Computed values

According to r2SCAN-D4//ωB97X-D3(BJ), the gas-phase ligand-exchange reaction Ga(C2H5)3 + In(CH3)3 → Ga(C2H5)2(CH3) + In(C2H5)(CH3)2 (remark: not checked against measurements) has a reaction enthalpy ΔHr (298 K) of 0.6 kJ mol⁻¹. According to PBE0-D3(BJ)//ωB97X-D3(BJ), the gas-phase reaction between SiCl(CH3)3 and GeH3 yielding Si(CH3)3 and GeH3Cl by abstraction has a reaction enthalpy ΔHr (298 K) of 79.0 kJ mol⁻¹. At the PBE0-D3(BJ)//ωB97X-D3(BJ) level, the gas-phase abstraction Pt(CH3)2(cod) + NH2 → Pt(CH2)(CH3)(cod) + NH3 (cod: 1,5-cyclooctadiene) (remark: the same calculation in ωB97M-V missed its lab check on transition metals' reaction enthalpies) shows a reaction enthalpy ΔHr (298 K) of -44.4 kJ mol⁻¹. At the PBE0-D3(BJ)//ωB97X-D3(BJ) level, the gas-phase insertion pathway from WF6 + GeH2 to W(GeH2F)F5 (remark: the same calculation in ωB97M-V missed its lab check on transition metals' reaction enthalpies) shows a reaction enthalpy ΔHr (298 K) of -77.5 kJ mol⁻¹. According to PBE0-D3(BJ)//ωB97X-D3(BJ), the gas-phase ligand exchange TaH3F2 + BH3 → TaH4F + BH2F (remark: not checked against measurements) has a reaction enthalpy ΔHr (298 K) of 81.9 kJ mol⁻¹. According to ωB97M-V//ωB97X-D3(BJ), SiF4 + HN(CH3)2 → SiF3N(CH3)2 + HF (gas-phase protonolysis) has a reaction enthalpy ΔHr (298 K) of 62.5 kJ mol⁻¹, a ΔG_rxn (100 °C, 1 bar) of 65.3 kJ mol⁻¹, a ΔG_rxn (200 °C, 1 bar) of 66.2 kJ mol⁻¹, a ΔG_rxn (300 °C, 1 bar) of 67.0 kJ mol⁻¹ and a ΔG_rxn (400 °C, 1 bar) of 67.7 kJ mol⁻¹. At the PBE0-D3(BJ)//ωB97X-D3(BJ) level, the gas-phase protolysis Cu(P(CH3)3)Cp + HI → Cu(P(CH3)3)I + CpH (remark: the same calculation in ωB97M-V missed its lab check on transition metals' reaction enthalpies) shows a reaction enthalpy ΔHr (298 K) of -82.0 kJ mol⁻¹. According to r2SCAN-D4//ωB97X-D3(BJ), the gas-phase ligand-exchange reaction ZrH2Cl2 + BH3 → ZrH3Cl + BH2Cl (remark: not checked against measurements) has a reaction enthalpy ΔHr (298 K) of 122.3 kJ mol⁻¹.